DFT results

Q: What does r2SCAN give for substitutional Ir on the Ti site in amorphous Ru50Ti50 (averaged over sites) (remark: this method missed its lab check; a learned potential made the glass; only 1 site gave a value; sites were chosen for an easy hop of the host's atom)?
A: The vacancy-hop activation energy relative to Ti self-diffusion (migration barrier difference minus binding energy) is 0.40 eV.